Computed values

- GaN, interstitial Fe, charge +1, 3 unpaired electrons: r2SCAN + T-matrix (remark: not checked against measurements; the defect's scattering is probably a little low; a charged defect's resonance can depend on the cell's size; leaves out scattering by the defect's spin or reorientation) lowest resonant phonon-scattering frequency (sharp or broad, from the scattering phase shifts) 3.6 THz
- TiB2 (P6/mmm, no. 191), AlB2-type structure, in tension along [0001], other stresses relaxed: RPBE true tensile stress (at 15% tensile strain) 43.9 GPa, true tensile stress (at 17.5% tensile strain) 47.9 GPa, true tensile stress (at 20% tensile strain) 51.0 GPa, true tensile stress (at 22.5% tensile strain) 53.6 GPa, true tensile stress (at 25% tensile strain) 55.6 GPa